compound & space group & functional & remark & result \\
\hline
Ba$_{2}$Ru$_{3}$O$_{8}$ & C2/m, no. 12 & DFT-r2SCAN & not an altermagnet & current spin polarization along the optimal direction 0.00 %; maximum altermagnetic spin splitting 0.00 eV; average altermagnetic spin splitting 0.000 eV \\
GeNb2O7 & I4/mcm & r2SCAN+rVV10 & - & cell volume per atom 13.0 Å^3/atom \\
BaVSe$_{4}$ & P1, no. 1 & DFT-r2SCAN & - & cell volume per atom 26.1 Å^3/atom \\
La$_{3}$ScAs$_{4}$ & C2/m, no. 12 & r2SCAN+rVV10 & - & cell volume per atom 27.1 Å^3/atom \\
CaHf$_{5}$Pd & Cmcm, no. 63 & DFT-r2SCAN & - & ΔE$_{f}$ -0.18 eV atom⁻¹ \\
Y2Fe3RhGe4 & P-4m2 & DFT-PBEsol & - & shear elastic modulus 71 GPa; elastic modulus (E) 184 GPa \\
SrFeN2 & P21 & r2SCANh & - & net magnetic moment μ 0.25 μB per atom \\
TaNb2Te5 & C2/m & rev-vdW-DF2 & - & crystal density 7.94 g cm⁻³; electronic density of states at the Fermi level N(E$_{F}$) 0.46 per eV per atom \\
Cs2SrTe2 & Ibam & DFT-r2SCAN & - & cell volume per atom 54.4 Å^3/atom \\
Y$_{2}$Sc$_{2}$ZrP$_{3}$ & P2$_{1}$/c, no. 14 & DFT-r2SCAN & - & crystal density 4.64 g cm⁻³; energy above the convex hull of competing phases 73 meV atom⁻¹; electronic density of states at the Fermi level N(E$_{F}$) 0.55 per eV per atom \\
CoThCl$_{6}$ & Pnna, no. 52 & r2SCAN+U+rVV10 & - & maximum local magnetic moment 2.60 μB; volume magnetization μ$_{0M}$ 0.00 T; E(lowest non-FM order) − E(FM) -1 meV per magnetic atom \\
Ti2NbC3 & Pnma & r2SCAN+DMFT at 600 K with a fixed double counting, paramagnetic & - & E$_{g}$ (DMFT, paramagnetic) 0.0 eV; DMFT quasiparticle mass enhancement m*/m$_{b}$ 1.06; DMFT-calculated electronic heat capacity coefficient per f.u. 3.4 mJ/(mol K²); maximum instantaneous local moment along a single axis (DMFT) 1.63 μB; largest long-lived local moment along one axis in paramagnetic DMFT 0.07 μB \\